Calculated properties

With AM05, we obtain for monoclinic Hf3N4 (hafnium(IV) nitride) in C2/m (remark: doubtful: it includes the strain energy of another functional's geometry) a ΔHf of -1.93 eV atom⁻¹.
Calculations on cubic MgLa3O in Pm-3m with LAK yield a ΔHf of -1.36 eV atom⁻¹.
With TPSS, we obtain for trigonal In6P5Sb in P3m1 a ΔHf of -0.14 eV atom⁻¹.
Calculations on Sr2PtZn in R3m with GGA-PBEsol yield a ΔHf of -0.56 eV atom⁻¹.
With GGA-PBEsol, we obtain for triclinic BeAl2Te3Se in P1 a ΔHf of -0.47 eV atom⁻¹.
Calculations on Sc2GaAl3N6 in P3m1 with optB86b-vdW (remark: doubtful: it includes the strain energy of another functional's geometry) yield a ΔHf of -1.41 eV atom⁻¹.
With PET-MAD-S 1.6 (machine-learned potential), we obtain for monoclinic In5P3AsSb in Cm a ΔHf of -0.32 eV atom⁻¹.
With PET-OMat-S (machine-learned potential), we obtain for trigonal Cd2MgSTe2 in P3m1 a ΔHf of -0.63 eV atom⁻¹.
With HSE, we obtain for BaAuZnGa2 in I-4m2 a ΔHf of -0.45 eV atom⁻¹.
Calculations on WMoGeSi3 in Cm with GGA-PBEsol yield a ΔHf of -0.42 eV atom⁻¹.
In the lab, SrO2 (I4/mmm) shows a formation enthalpy of -641.42 kJ/mol, or -2.216 eV/atom (298 K). Calculations on orthorhombic SrO2 (strontium peroxide) in Cmcm with HSE yield a ΔHf of -1.89 eV atom⁻¹.
With PET-MAD-S 1.6+D3(BJ) (machine-learned potential), we obtain for Ca2RuH6 in Fm-3m a ΔHf of -0.71 eV atom⁻¹.
In the lab, LaBr3 (P63/m) shows a formation enthalpy of -907.2 kJ/mol. Calculations on orthorhombic LaBr3 (lanthanum bromide) in Cmcm with vdW-DF3-opt2 yield a ΔHf of -2.34 eV atom⁻¹.
With GGA-PBEsol, we obtain for SnSi11 in P-4m2 a ΔHf of 0.05 eV atom⁻¹.
With SevenNet-0 (machine-learned potential), we obtain for orthorhombic ZrPtNiCu in Pmmm a ΔHf of -0.53 eV atom⁻¹.
Calculations on triclinic W2SeSTe2 in P1 with SOGGA (remark: doubtful: it includes the strain energy of another functional's geometry) yield a ΔHf of -0.40 eV atom⁻¹.